DFT results

Compound	Symmetry	Functional	Result
cubic LaCr$_{2}$Al$_{20}$	Fd$\bar{3}$m	r²SCAN	shortest Cr–Al bond length 2.56 Å; shortest Al–Al bond length 2.71 Å; shortest La–Al bond length 3.13 Å
trigonal Nd$_{2}$ONBr	P3m1	r²SCAN	shortest Nd–N bond length 2.28 Å; shortest Nd–O bond length 2.34 Å; shortest Nd–Br bond length 3.27 Å
monoclinic TlNiCo$_{3}$O$_{8}$	C2/m	r2SCAN+U	shortest Co–O bond length 1.85 Å; shortest Ni–O bond length 1.90 Å; shortest Tl–O bond length 2.14 Å
orthorhombic Na$_{5}$VCl$_{8}$	Cmmm	r2SCAN+U+rVV10	shortest V–Cl bond length 2.38 Å; shortest Na–Cl bond length 2.72 Å
orthorhombic La$_{5}$Al$_{2}$Se$_{2}$	Cmce	r2SCAN+rVV10	shortest Al–Al bond length 2.66 Å; shortest La–Se bond length 3.07 Å
monoclinic C$_{8}$H$_{10}$K$_{2}$O$_{10}$	P2$_{1}$/c	r2SCAN+rVV10	shortest H–O bond length 0.97 Å; shortest H–C bond length 1.09 Å; shortest C–O bond length 1.23 Å; shortest K–O bond length 2.56 Å
orthorhombic PdAu$_{5}$Zn$_{2}$	Pbam	r²SCAN	shortest Au–Zn bond length 2.75 Å; shortest Pd–Zn bond length 2.76 Å; shortest Au–Au bond length 2.83 Å
orthorhombic SmCoGe	Pnma	r²SCAN	shortest Co–Ge bond length 2.52 Å; shortest Sm–Co bond length 2.88 Å
YSc	P-3m1	r²SCAN	shortest Sc–Sc bond length 3.27 Å; shortest Y–Sc bond length 3.44 Å
monoclinic Ca$_{2}$Ir$_{2}$ZnSn$_{3}$	Cm	r²SCAN	shortest Ir–Zn bond length 2.65 Å; shortest Ir–Sn bond length 2.67 Å; shortest Ca–Ir bond length 2.94 Å
HfZr5N3	Cmmm	r²SCAN	shortest Hf–N bond length 2.24 Å; shortest Zr–N bond length 2.26 Å
tetragonal Mg$_{2}$Zr$_{2}$CuAgAu$_{2}$	P$\bar{4}$m2	r²SCAN	shortest Zr–Au bond length 2.82 Å; shortest Zr–Cu bond length 2.82 Å; shortest Mg–Au bond length 2.86 Å; shortest Mg–Cu bond length 2.86 Å; shortest Mg–Ag bond length 2.87 Å
Tl2GeF4	Fmm2	r²SCAN	shortest Ge–F bond length 1.84 Å; shortest Tl–F bond length 2.69 Å
tetragonal La$_{6}$YMg	P4/mmm	r²SCAN	shortest La–La bond length 3.69 Å; shortest La–Mg bond length 3.69 Å; shortest La–Y bond length 3.70 Å
tetragonal SrLa$_{2}$YRu	P4/mmm	r²SCAN	shortest La–Ru bond length 2.81 Å; shortest Y–Ru bond length 2.84 Å; shortest Sr–Y bond length 3.97 Å
hexagonal CsMgI$_{3}$	P6$_{3}$/mmc	r2SCAN+rVV10	shortest Mg–I bond length 2.91 Å; shortest Cs–I bond length 4.08 Å
NaAs2S3	Cm	r2SCAN+rVV10	shortest As–S bond length 2.16 Å; shortest Na–S bond length 2.72 Å
Ge2IF3	C2221	r2SCAN+rVV10	shortest Ge–F bond length 1.87 Å; shortest Ge–I bond length 3.10 Å
monoclinic Sc$_{2}$Pd$_{3}$Zn$_{2}$	C2/m	r²SCAN	shortest Pd–Zn bond length 2.54 Å; shortest Sc–Pd bond length 2.71 Å
monoclinic Tl$_{2}$AgHgCl$_{6}$	C2/m	r2SCAN+rVV10	shortest Hg–Cl bond length 2.36 Å; shortest Ag–Cl bond length 2.46 Å; shortest Tl–Cl bond length 3.17 Å
monoclinic In$_{3}$HfF$_{7}$	Cm	r²SCAN	shortest Hf–F bond length 1.97 Å; shortest In–F bond length 2.29 Å
tetragonal La$_{2}$Ir$_{3}$GaSi$_{4}$	P$\bar{4}$m2	r²SCAN	shortest Ir–Si bond length 2.41 Å; shortest Ga–Si bond length 2.54 Å; shortest La–Si bond length 3.21 Å
tetragonal K$_{3}$Ag$_{2}$MgF$_{9}$	P4/mmm	r²SCAN	shortest Mg–F bond length 1.93 Å; shortest Ag–F bond length 2.10 Å; shortest K–F bond length 2.88 Å
orthorhombic FrCuScF$_{6}$	Imma	r²SCAN	shortest Cu–F bond length 1.89 Å; shortest Sc–F bond length 2.00 Å; shortest Fr–F bond length 3.20 Å
Ac2Ti2O7	Cmc21	r²SCAN	shortest Ti–O bond length 1.78 Å; shortest Ac–O bond length 2.49 Å
Sr4Pt4Si	P42/n	r²SCAN	shortest Pt–Si bond length 2.33 Å; shortest Sr–Pt bond length 3.10 Å
tetragonal FeNi$_{2}$Pt	P4/mmm	r²SCAN	shortest Fe–Ni bond length 2.59 Å; shortest Ni–Pt bond length 2.59 Å
tetragonal FeRhCu	I4mm	r²SCAN	shortest Fe–Cu bond length 2.53 Å; shortest Fe–Rh bond length 2.55 Å
Ho3Cu4Ge4	Immm	r²SCAN	shortest Cu–Ge bond length 2.46 Å; shortest Ho–Ge bond length 2.91 Å
monoclinic Fe$_{2}$Ru$_{2}$Ir$_{5}$	C2/m	r²SCAN	shortest Fe–Ru bond length 2.62 Å; shortest Fe–Ir bond length 2.63 Å; shortest Ru–Ir bond length 2.64 Å
tetragonal MgInAl$_{2}$	P4mm	r²SCAN	shortest Al–Al bond length 2.83 Å; shortest Mg–Al bond length 2.98 Å; shortest In–In bond length 3.04 Å
Li3LuI6	C2	r2SCAN+rVV10	shortest Li–I bond length 2.91 Å; shortest Lu–I bond length 2.97 Å